DFT results

Mg2Al2S3Te2 [P-3m1] | MACE-MPA-0+D3(BJ) (machine-learned potential) | bulk modulus 40 GPa
Ba4SbTe2Br [I4/mmm, no. 139] | DFT-PBEsol | bulk modulus 29 GPa
W2RuPt2Si4 [P3m1] | DFT-PBEsol | bulk modulus 202 GPa
ZrMoSi [I4/mmm] | DFT-PBEsol | bulk modulus 179 GPa